First-principles data

With scalar-relativistic ωB97M-V, we obtain for an isolated pair of neutral As and Os atoms (lowest electronic state found, relative to the separate atoms) (remark: not checked against measurements) an interatomic potential energy U(r) at r = 0.8 Å of 505.6 eV and an interatomic potential energy U(r) at r = 0.9 Å of 309.3 eV.
With scalar-relativistic ωB97M-V, we obtain for an isolated neutral C–Cl atom pair (lowest electronic state found, relative to the separate atoms) (remark: not checked against measurements) an interatomic potential energy U(r) at r = 0.8 Å of 67.77 eV, an interatomic potential energy U(r) at r = 0.9 Å of 37.61 eV, an interatomic potential energy U(r) at r = 1 Å of 19.30 eV, an interatomic potential energy U(r) at r = 1.1 Å of 8.492 eV, an interatomic potential energy U(r) at r = 1.2 Å of 2.263 eV and an interatomic potential energy U(r) at r = 1.3 Å of -1.220 eV.
Calculations on an isolated neutral Ge–Br atom pair (lowest electronic state found, relative to the separate atoms) with scalar-relativistic LDA (remark: not checked against measurements) yield an interatomic potential energy U(r) at r = 2 Å of -3.592 eV.
With scalar-relativistic LDA, we obtain for an isolated pair of neutral Ar and Y atoms (lowest electronic state found, relative to the separate atoms) (remark: not checked against measurements) an interatomic potential energy U(r) at r = 1.2 Å of 62.60 eV, an interatomic potential energy U(r) at r = 1.3 Å of 43.06 eV, an interatomic potential energy U(r) at r = 1.4 Å of 29.81 eV, an interatomic potential energy U(r) at r = 1.5 Å of 20.66 eV, an interatomic potential energy U(r) at r = 1.6 Å of 14.25 eV and an interatomic potential energy U(r) at r = 1.8 Å of 6.613 eV.
Calculations on an isolated pair of neutral Al and Pt atoms (lowest electronic state found, relative to the separate atoms) with scalar-relativistic r2SCAN (remark: not checked against measurements; lacks spin-orbit coupling, which matters here) yield an interatomic potential energy U(r) at r = 0.9 Å of 183.8 eV, an interatomic potential energy U(r) at r = 1 Å of 116.1 eV, an interatomic potential energy U(r) at r = 1.1 Å of 71.75 eV, an interatomic potential energy U(r) at r = 1.2 Å of 43.92 eV, an interatomic potential energy U(r) at r = 1.3 Å of 26.26 eV and an interatomic potential energy U(r) at r = 1.4 Å of 14.89 eV.
With scalar-relativistic PBE0, we obtain for an isolated neutral Zr–Cd atom pair (lowest electronic state found, relative to the separate atoms) (remark: not checked against measurements) an interatomic potential energy U(r) at r = 2.2 Å of 1.659 eV, an interatomic potential energy U(r) at r = 2.4 Å of 0.370 eV, an interatomic potential energy U(r) at r = 2.6 Å of -0.224 eV and an interatomic potential energy U(r) at r = 2.8 Å of -0.452 eV.
With scalar-relativistic ωB97M-V, we obtain for an isolated neutral Ne–Hf atom pair (lowest electronic state found, relative to the separate atoms) (remark: not checked against measurements) an interatomic potential energy U(r) at r = 0.6 Å of 571.4 eV and an interatomic potential energy U(r) at r = 0.7 Å of 323.6 eV.
With scalar-relativistic Hartree-Fock, we obtain for an isolated neutral Ne–Pb atom pair (lowest electronic state found, relative to the separate atoms) (remark: not checked against measurements) an interatomic potential energy U(r) at r = 0.6 Å of 714.9 eV, an interatomic potential energy U(r) at r = 0.7 Å of 423.1 eV and an interatomic potential energy U(r) at r = 0.8 Å of 263.5 eV.
With scalar-relativistic LDA, we obtain for an isolated neutral Ru–In atom pair (lowest electronic state found, relative to the separate atoms) (remark: not checked against measurements) an interatomic potential energy U(r) at r = 0.8 Å of 586.8 eV, an interatomic potential energy U(r) at r = 0.9 Å of 359.3 eV, an interatomic potential energy U(r) at r = 1 Å of 229.0 eV, an interatomic potential energy U(r) at r = 1.1 Å of 148.4 eV, an interatomic potential energy U(r) at r = 1.2 Å of 96.19 eV and an interatomic potential energy U(r) at r = 1.3 Å of 62.01 eV.
Calculations on an isolated neutral Rb–Nb atom pair (lowest electronic state found, relative to the separate atoms) with scalar-relativistic LDA (remark: not checked against measurements) yield an interatomic potential energy U(r) at r = 0.3 Å of 9440.8 eV, an interatomic potential energy U(r) at r = 0.35 Å of 6294.8 eV, an interatomic potential energy U(r) at r = 0.4 Å of 4415.4 eV, an interatomic potential energy U(r) at r = 0.45 Å of 3216.7 eV, an interatomic potential energy U(r) at r = 0.5 Å of 2301.3 eV and an interatomic potential energy U(r) at r = 0.6 Å of 1247.9 eV.
Calculations on an isolated neutral Li–K atom pair (lowest electronic state found, relative to the separate atoms) with scalar-relativistic PBE0 (remark: not checked against measurements) yield an interatomic potential energy U(r) at r = 1.2 Å of 12.49 eV, an interatomic potential energy U(r) at r = 1.3 Å of 8.737 eV, an interatomic potential energy U(r) at r = 1.4 Å of 6.237 eV, an interatomic potential energy U(r) at r = 1.5 Å of 4.561 eV, an interatomic potential energy U(r) at r = 1.6 Å of 3.416 eV and an interatomic potential energy U(r) at r = 1.8 Å of 2.012 eV.
With scalar-relativistic MP2, we obtain for an isolated neutral Cl–V atom pair (lowest electronic state found, relative to the separate atoms) (remark: not checked against measurements) an interatomic potential energy U(r) at r = 1.2 Å of 28.36 eV, an interatomic potential energy U(r) at r = 1.3 Å of 17.25 eV and an interatomic potential energy U(r) at r = 1.4 Å of 9.932 eV.
Calculations on an isolated neutral K–Re atom pair (lowest electronic state found, relative to the separate atoms) with scalar-relativistic r2SCAN (remark: not checked against measurements; lacks spin-orbit coupling, which matters here) yield an interatomic potential energy U(r) at r = 1 Å of 142.3 eV, an interatomic potential energy U(r) at r = 1.1 Å of 91.18 eV, an interatomic potential energy U(r) at r = 1.2 Å of 59.71 eV, an interatomic potential energy U(r) at r = 1.3 Å of 39.70 eV, an interatomic potential energy U(r) at r = 1.4 Å of 26.38 eV and an interatomic potential energy U(r) at r = 1.5 Å of 17.50 eV.
With scalar-relativistic ωB97M-V, we obtain for an isolated neutral Se–Ru atom pair (lowest electronic state found, relative to the separate atoms) (remark: not checked against measurements) an interatomic potential energy U(r) at r = 0.7 Å of 698.5 eV, an interatomic potential energy U(r) at r = 0.8 Å of 430.9 eV, an interatomic potential energy U(r) at r = 0.9 Å of 271.7 eV, an interatomic potential energy U(r) at r = 1 Å of 171.2 eV, an interatomic potential energy U(r) at r = 1.1 Å of 106.6 eV and an interatomic potential energy U(r) at r = 1.2 Å of 65.83 eV.
Calculations on an isolated neutral Tc–Bi atom pair (lowest electronic state found, relative to the separate atoms) with scalar-relativistic PBE0 (remark: not checked against measurements; lacks spin-orbit coupling, which matters here) yield an interatomic potential energy U(r) at r = 2 Å of 2.233 eV, an interatomic potential energy U(r) at r = 2.2 Å of -0.659 eV and an interatomic potential energy U(r) at r = 2.4 Å of -1.745 eV.
Calculations on an isolated neutral Cr–Ag atom pair (lowest electronic state found, relative to the separate atoms) with scalar-relativistic PBE0 (remark: not checked against measurements) yield an interatomic potential energy U(r) at r = 1.2 Å of 54.36 eV, an interatomic potential energy U(r) at r = 1.3 Å of 36.22 eV, an interatomic potential energy U(r) at r = 1.4 Å of 23.52 eV, an interatomic potential energy U(r) at r = 1.5 Å of 15.31 eV, an interatomic potential energy U(r) at r = 1.6 Å of 9.891 eV and an interatomic potential energy U(r) at r = 1.8 Å of 3.671 eV.
Calculations on an isolated neutral Br–Bi atom pair (lowest electronic state found, relative to the separate atoms) with scalar-relativistic LDA (remark: not checked against measurements) yield an interatomic potential energy U(r) at r = 0.35 Å of 9914.3 eV, an interatomic potential energy U(r) at r = 0.4 Å of 6852.3 eV, an interatomic potential energy U(r) at r = 0.45 Å of 4827.4 eV, an interatomic potential energy U(r) at r = 0.5 Å of 3444.6 eV, an interatomic potential energy U(r) at r = 0.6 Å of 1870.1 eV and an interatomic potential energy U(r) at r = 0.7 Å of 1095.3 eV.
With scalar-relativistic ωB97M-V, we obtain for an isolated neutral Ga–Ta atom pair (lowest electronic state found, relative to the separate atoms) (remark: not checked against measurements; lacks spin-orbit coupling, which matters here) an interatomic potential energy U(r) at r = 1 Å of 168.8 eV, an interatomic potential energy U(r) at r = 1.1 Å of 106.8 eV, an interatomic potential energy U(r) at r = 1.2 Å of 68.47 eV, an interatomic potential energy U(r) at r = 1.3 Å of 44.41 eV, an interatomic potential energy U(r) at r = 1.4 Å of 28.84 eV and an interatomic potential energy U(r) at r = 1.5 Å of 18.75 eV.
With scalar-relativistic CCSD(T), we obtain for an isolated neutral He–Mg atom pair (lowest electronic state found, relative to the separate atoms) (remark: not checked against measurements) an interatomic potential energy U(r) at r = 0.6 Å of 63.82 eV, an interatomic potential energy U(r) at r = 0.7 Å of 40.69 eV, an interatomic potential energy U(r) at r = 0.8 Å of 25.90 eV, an interatomic potential energy U(r) at r = 0.9 Å of 16.63 eV, an interatomic potential energy U(r) at r = 1 Å of 10.85 eV and an interatomic potential energy U(r) at r = 1.1 Å of 7.250 eV.
Calculations on an isolated neutral Be–Ni atom pair (lowest electronic state found, relative to the separate atoms) with scalar-relativistic r2SCAN (remark: not checked against measurements) yield an interatomic potential energy U(r) at r = 0.8 Å of 42.87 eV, an interatomic potential energy U(r) at r = 0.9 Å of 24.42 eV, an interatomic potential energy U(r) at r = 1 Å of 13.99 eV, an interatomic potential energy U(r) at r = 1.1 Å of 7.860 eV, an interatomic potential energy U(r) at r = 1.2 Å of 4.094 eV and an interatomic potential energy U(r) at r = 1.3 Å of 1.716 eV.
Calculations on an isolated neutral Bi–Bi atom pair (lowest electronic state found, relative to the separate atoms) with scalar-relativistic MP2 (remark: not checked against measurements; lacks spin-orbit coupling, which matters here) yield an interatomic potential energy U(r) at r = 1.2 Å of 193.9 eV, an interatomic potential energy U(r) at r = 1.3 Å of 126.5 eV, an interatomic potential energy U(r) at r = 1.4 Å of 83.11 eV, an interatomic potential energy U(r) at r = 1.5 Å of 54.74 eV, an interatomic potential energy U(r) at r = 1.6 Å of 35.88 eV and an interatomic potential energy U(r) at r = 1.8 Å of 14.51 eV.
Calculations on an isolated neutral Si–La atom pair (lowest electronic state found, relative to the separate atoms) with scalar-relativistic Hartree-Fock (remark: not checked against measurements) yield an interatomic potential energy U(r) at r = 2 Å of 2.112 eV and an interatomic potential energy U(r) at r = 2.2 Å of 0.303 eV.
With scalar-relativistic PBE0, we obtain for an isolated neutral Ne–Ne atom pair (lowest electronic state found, relative to the separate atoms) (remark: the same calculation in r2SCAN missed its lab check on noble gases' repulsion below 80 eV) an interatomic potential energy U(r) at r = 0.35 Å of 731.8 eV, an interatomic potential energy U(r) at r = 0.4 Å of 513.7 eV, an interatomic potential energy U(r) at r = 0.45 Å of 367.8 eV, an interatomic potential energy U(r) at r = 0.5 Å of 268.6 eV, an interatomic potential energy U(r) at r = 0.6 Å of 152.5 eV and an interatomic potential energy U(r) at r = 0.7 Å of 95.01 eV.
Calculations on an isolated neutral Ag–I atom pair (lowest electronic state found, relative to the separate atoms) with scalar-relativistic LDA (remark: not checked against measurements) yield an interatomic potential energy U(r) at r = 2.4 Å of -3.194 eV.
With scalar-relativistic Hartree-Fock, we obtain for an isolated pair of neutral Rb and Pt atoms (lowest electronic state found, relative to the separate atoms) (remark: not checked against measurements) an interatomic potential energy U(r) at r = 0.8 Å of 630.9 eV, an interatomic potential energy U(r) at r = 0.9 Å of 386.9 eV and an interatomic potential energy U(r) at r = 1 Å of 239.5 eV.
Calculations on an isolated neutral Na–Xe atom pair (lowest electronic state found, relative to the separate atoms) with scalar-relativistic MP2 (remark: not checked against measurements) yield an interatomic potential energy U(r) at r = 1.2 Å of 51.08 eV, an interatomic potential energy U(r) at r = 1.3 Å of 36.90 eV, an interatomic potential energy U(r) at r = 1.4 Å of 27.10 eV, an interatomic potential energy U(r) at r = 1.5 Å of 19.98 eV, an interatomic potential energy U(r) at r = 1.6 Å of 14.68 eV and an interatomic potential energy U(r) at r = 1.8 Å of 7.795 eV.
With scalar-relativistic LDA, we obtain for an isolated pair of neutral Sb and Lu atoms (lowest electronic state found, relative to the separate atoms) (remark: not checked against measurements) an interatomic potential energy U(r) at r = 1.5 Å of 32.47 eV, an interatomic potential energy U(r) at r = 1.6 Å of 20.81 eV, an interatomic potential energy U(r) at r = 1.8 Å of 7.521 eV, an interatomic potential energy U(r) at r = 2 Å of 1.089 eV, an interatomic potential energy U(r) at r = 2.2 Å of -1.938 eV and an interatomic potential energy U(r) at r = 2.4 Å of -3.120 eV.
With scalar-relativistic r2SCAN, we obtain for an isolated neutral Ga–Te atom pair (lowest electronic state found, relative to the separate atoms) (remark: not checked against measurements) an interatomic potential energy U(r) at r = 0.3 Å of 9725.5 eV, an interatomic potential energy U(r) at r = 0.35 Å of 6551.6 eV, an interatomic potential energy U(r) at r = 0.45 Å of 3266.4 eV, an interatomic potential energy U(r) at r = 0.5 Å of 2334.5 eV, an interatomic potential energy U(r) at r = 0.6 Å of 1290.8 eV and an interatomic potential energy U(r) at r = 0.7 Å of 768.4 eV.
With scalar-relativistic PBE0, we obtain for an isolated neutral As–I atom pair (lowest electronic state found, relative to the separate atoms) (remark: not checked against measurements) an interatomic potential energy U(r) at r = 0.3 Å of 10335.5 eV, an interatomic potential energy U(r) at r = 0.35 Å of 7012.9 eV, an interatomic potential energy U(r) at r = 0.4 Å of 4924.4 eV, an interatomic potential energy U(r) at r = 0.45 Å of 3465.3 eV, an interatomic potential energy U(r) at r = 0.5 Å of 2509.3 eV and an interatomic potential energy U(r) at r = 0.6 Å of 1422.1 eV.
With scalar-relativistic ωB97M-V, we obtain for an isolated neutral Ru–Ir atom pair (lowest electronic state found, relative to the separate atoms) (remark: not checked against measurements; lacks spin-orbit coupling, which matters here) an interatomic potential energy U(r) at r = 1.1 Å of 143.9 eV, an interatomic potential energy U(r) at r = 1.2 Å of 85.43 eV, an interatomic potential energy U(r) at r = 1.3 Å of 49.73 eV, an interatomic potential energy U(r) at r = 1.4 Å of 27.99 eV, an interatomic potential energy U(r) at r = 1.5 Å of 14.92 eV and an interatomic potential energy U(r) at r = 1.6 Å of 7.210 eV.
Calculations on an isolated neutral Ba–Ir atom pair (lowest electronic state found, relative to the separate atoms) with scalar-relativistic LDA (remark: not checked against measurements) yield an interatomic potential energy U(r) at r = 0.9 Å of 523.6 eV, an interatomic potential energy U(r) at r = 1 Å of 323.7 eV and an interatomic potential energy U(r) at r = 1.1 Å of 200.0 eV.
Calculations on an isolated pair of neutral Li and Cd atoms (lowest electronic state found, relative to the separate atoms) with scalar-relativistic MP2 (remark: not checked against measurements) yield an interatomic potential energy U(r) at r = 0.1 Å of 9664.7 eV, an interatomic potential energy U(r) at r = 0.125 Å of 6658.6 eV, an interatomic potential energy U(r) at r = 0.15 Å of 4836.9 eV, an interatomic potential energy U(r) at r = 0.2 Å of 2866.2 eV, an interatomic potential energy U(r) at r = 0.25 Å of 1854.7 eV and an interatomic potential energy U(r) at r = 0.3 Å of 1239.7 eV.